A P-for-O substitution in wurtzite zinc monoxide (#186) (neutral charge state with 1 unpaired electron) was studied in r2SCAN, where its shortest P–Zn distance around P (×2) equals 2.24 Å, its k_stretch(P–Zn) for the 2 nearest Zn atoms equals 6.7 eV/Å², its d(P–Zn) for the 3rd nearest Zn atom equals 2.24 Å, its k_stretch(P–Zn) for the 3rd nearest Zn equals 7.3 eV/Å², its 4th shortest P–Zn interatomic distance equals 2.26 Å and its bond-stretching force constant k between P and its 4th closest Zn atom equals 5.4 eV/Å².